| formula | case | functional | length of the new Ge-Cl bond in the product [Å] |
|---|---|---|---|
| H-Ge(100) surface (2×1, 1 H on each dimer atom) | etch step (*Ge)2(*GeH)Ge• + CH3Cl(g) → (*Ge)2(*GeH)GeCl + CH3(g) (the dangling bond taking Cl from CH3Cl), 1.28 nm² cell | r²SCAN+rVV10 | 2.19 |